Calculated properties

1. ZrVCr4 in F-43m: GGA-PBEsol longitudinal wave velocity of the polycrystalline aggregate 6.568 km s⁻¹, S-wave velocity of the polycrystalline material 3.132 km s⁻¹, θD^el 441.6 K
2. Ni6GeSi2 in P-6, hexagonal, in the unit cell of Pd6GeSi2: HSE calculated energy band gap 0.00 eV